Simulation summary

Formula; Symmetry; System; Method; Remark; ΔE relative to the P-6m2 ordered structure (38% unlike pairs) [meV per atom]
K3Cl2Br; P-6m2; P-6m2 order with 19% unlike pairs; LAK; doubtful: it includes the strain energy of another functional's geometry; -1.349
Ca3SSe2; P-6m2; ordering with P-6m2 symmetry, 19% of pairs unlike; RPBE; doubtful: it includes the strain energy of another functional's geometry; -9.473